We ran r²SCAN on Co3Mn [P4/mmm] and found that its N(EF) is 0.69 per eV per atom.